a-SiCN:H (39 at.% H, Si$_{36}$N$_{22}$C$_{28}$H$_{54}$), reaction Si-C + HBr → Si-Br + H-C of one molecule with one Si-C bond, at one 1.89 Å bond picked for a low transition state, with the attacked Si bonded to 1 H, 2 N and 1 C, and the leaving C to 1 H and 3 Si at angles of 99°, 112° and 124° to the bond; r²SCAN+rVV10 (remark: the glass is a bond-switching model); ZPE correction to the energy of the reactant complex (relative to the isolated molecule and pristine glass): 0.03 eV; zero-point energy correction to the reaction energy (relative to the free gas and the empty glass): 0.17 eV
a-SiO$_2$ (normal density, bond-switching model), reaction Si-O + HF → Si-F + H-O of one molecule with one Si-O bond, attack on the Si of an SiO4 unit at one 1.62 Å bond chosen for a low saddle point, leaving O shared by 2 Si with a bridging angle of 122°; r²SCAN+rVV10 (remark: the glass is a bond-switching model); ZPE correction to the energy of the reactant complex (relative to the isolated molecule and pristine glass): 0.07 eV
organosilicate glass (SiCOH) with two methyl groups to three Si (modelled as Si27C18O45H54), reaction Si-CH3 + H2S → Si-SH + CH4 of one molecule with one Si-CH3 bond, at one 1.83 Å bond picked as typical, with the attacked Si bonded to 3 O and 1 C, and the leaving C to 3 H and 1 Si at angles of 109°, 110° and 113° to the bond; r²SCAN+rVV10 (remark: the glass is a bond-switching model); ZPE correction to the energy of the reactant complex (relative to the isolated molecule and pristine glass): 0.06 eV; change in zero-point energy on reaction, from the free gas and the empty glass to the reacted glass and the free by-product: 0.08 eV
BPSG oxide with atomic ratios B/Si = 3/14 and P/Si = 2/14 (simulation cell Si$_{28}$B$_6$P$_4$O$_{75}$), reaction B-O + H2 → B-H + H-O of one molecule with one B-O bond, single site picked for low TS energy, d(B–O) = 1.35 Å, attacked B coordination 3 O, leaving O coordination 1 B + 1 Si, ∠B–O–Si = 134°; r²SCAN+rVV10 (remark: the glass is a bond-switching model); ZPE correction to the energy of the reactant complex (relative to the isolated molecule and pristine glass): 0.15 eV